Calculated properties

DFT-LDA predicts that alpha-quartz GeO2 (P3_221) (remark: doubtful: it includes the strain energy of another functional's geometry) has an E_f of -1.89 eV per atom. Experimentally, GeO2 (P3221) has a formation enthalpy of -132.58 kcal/mol (hexagonal, 298 K, fluorine bomb calorimetry).
DFT (PBEsol) predicts that In4Ga4As4BiSb3 (R3m) has an E_f of -0.13 eV per atom.